Calculated properties

r2SCAN run on Ge, point defect Hf(Ge), at the measured lattice, charge 0 finished: Ge Bader charge averaged over 4 atoms located 2.6 Å from the center of the defect = -0.41 e, Ge Bader charge averaged over 6 atoms located 4.0 Å from the center of the defect = 0.00 e, Ge Bader charge averaged over 5 atoms located 4.1 Å from the center of the defect = 0.00 e, Ge Bader charge averaged over 2 atoms located 4.7 Å from the center of the defect = 0.00 e
B2GP-PLYP-D3(BJ)//ωB97X-D3(BJ) run on the gas-phase ion-pair formation e⁻ + SiH3Et → SiH3⁻ + C2H5⁺ + e⁻ (remark: not checked against measurements) finished: thermochemical onset at 0 K = 10.35 eV
LAK with a full core hole on r2SCAN geometries run on a-InGaZnO (In:Ga:Zn = 4:2:3), O atom (neighbours In at 2.12 Å (which has 6 O), In at 2.14 Å (5 O), In at 2.20 Å (6 O), Zn at 2.26 Å (5 O)), defect-free, quenched sample 4, 1 eV broadening, energy scale calibrated to ZnO's measured peak (remark: not checked against measurements; a learned potential made the glass) finished: O K-edge absorption cross section at the 1st of 2 peaks = 0.97 Mb, absolute height of the 2nd of 2 peaks in the oxygen K-edge absorption spectrum = 0.73 Mb
ωB97X-D3(BJ) run on gaseous RuI(CO)3⁺, singlet, cation of: tricarbonyliodoruthenium finished: charge on the Ru atom from Hirshfeld population analysis (HPA) = 0.48 e, charge on the I atom from Hirshfeld population analysis (HPA) = 0.06 e, net charge on each carbonyl ligand from Hirshfeld population analysis = 0.15 e
r2SCAN run on amorphous Sn–Zn mixed oxide, Sn:Zn = 1:2 in at.% (remark: a learned potential made the glass; not checked against measurements) finished: O coordination number distribution, CN = 2 = 1 %, O coordination number distribution, CN = 3 = 44 %, O coordination number distribution, CN = 4 = 54 %, O coordination number distribution, CN = 5 = 1 %
B2GP-PLYP-D3(BJ)//ωB97X-D3(BJ) run on formation of the CF3OCFCF⁺ fragment ion via e⁻ + CF3OCF=CF2 → CF3OCFCF⁺ + F + 2e⁻ in the gas phase, parent molecule: perfluoro(methyl vinyl ether) (remark: this method's mean absolute error is over its lab check's limit; a ground state's spin is unsure) finished: thermochemical onset at 0 K = 14.86 eV
r2SCAN+rVV10 run on CoSi2(111) (bare, Si-Co-Si termination), C atom (bonded to H, 2 C and Pt; one of 3 alike) of intact adsorbed Pt(MeCp)Me3, coverage 0.91 per nm² finished: C-H bond distance = 1.08 Å, shortest C-C bond distance = 1.40 Å, d_max(C–C) = 1.47 Å, C-Pt bond distance = 2.32 Å, height z (z = 0 at the top heavy atom of the adsorbate-free surface) = 2.6 Å
rev-vdW-DF2 run on pristine Mo(110), ordered monolayer of the alkyne C8H6 (R-C≡CH → RCC* + ½ H2, R = phenyl), 4.09 molecules per nm², 2 per cell (remark: this kind of calculation missed its lab check; such tilts were far too large) finished: average tail tilt angle from the surface normal = 21 degrees